Task: estimate the PET-MAD-S 1.6 (machine-learned potential) result for LaPdAuIn (No. 160).
Answer: bulk modulus 75 GPa

Task: estimate the PBEsol result for La3Co2Ge4 (C2/m).
Answer: bulk modulus 91 GPa

Task: estimate the r2SCAN result for ordered PbSe0.25Te0.25S0.5 (No. 65).
Answer: bulk modulus 51 GPa

Task: estimate the PBEsol result for BaNi2Ge (No. 166).
Answer: bulk modulus 74 GPa

Task: estimate the PBEsol result for YLu5Ru4Ni2 (I4/mmm).
Answer: bulk modulus 125 GPa

Task: estimate the PET-MAD-S 1.6 (machine-learned potential) result for Ba6SrCa5Mg4 (C2/m).
Answer: bulk modulus 13 GPa

Task: estimate the PET-OMat-S (machine-learned potential) result for ZrNiCu4 (No. 216).
Answer: bulk modulus 140 GPa

Q: What does PBEsol give for PtAuGa2 (No. 164)?
A: The bulk modulus is 126 GPa.

Task: estimate the r2SCAN result for Zr4NiPtGe2Si2 (No. 8).
Answer: bulk modulus 162 GPa

Q: What does PBEsol give for Ag4CuAl3 (No. 10)?
A: The bulk modulus is 116 GPa.

Q: What does PBEsol give for ordered AuIn0.5Al0.5Te2 (No. 121)?
A: The bulk modulus is 53 GPa.

Q: What does PET-OMat-S (machine-learned potential) give for CuAg3P4Se4 (No. 6)?
A: The bulk modulus is 51 GPa.